Calculated properties

| compound | symmetry | system | theory | ionization potential from the HSE06 hybrid functional [eV] | EA (HSE06) [eV] |
|---|---|---|---|---|---|
| AlGeSbO6 | P42nm | (110) surface | HSE06, with the vacuum from r2SCAN+rVV10 | 9.21 | 5.22 |
| olivine-type Mg2GeS4 (100) surface | - | against: water | HSE06, as a correction to r2SCAN | 7.62 | 4.13 |